cubic potassium niobium oxide, -2.4% strain along [111], no Poisson relaxation | rev-vdW-DF2 (remark: doubtful) | mh* (harmonic average over directions) 1.449 m_e
cesium-I, under biaxial strain of -3% in the (111) plane | PBE+SOC (remark: doubtful) | total energy per atom referenced to zero strain 5.671 meV per atom
HfSr2O4 in No. 139, fixed Sr2TiO4 cell | DFT-PBEsol | wavenumber of the lowest-lying optical phonon at the Brillouin zone centre (negative if imaginary) 78.50 cm⁻¹
GeSi5 in No. 44, +1% strain applied along the [001] axis | CHGNet 0.3.0 (machine-learned potential) | wavenumber of the lowest-lying optical phonon at the Brillouin zone centre (negative if imaginary) 117.3 cm⁻¹